{"formula": "amorphous InGaZnO₄ generated with a cooling rate of 3 K/ps", "case": "O atom (bonded to 2 In, 1 Ga and 1 Zn at 1.88 to 2.26 Å), non-defective cell, melt-quench realization 2", "xc": "HSE06 on r2SCAN geometries", "remark": "such values missed their lab check; a learned potential made the glass", "nuclear quadrupole coupling constant C_Q of ¹⁷O [MHz]": -3.08}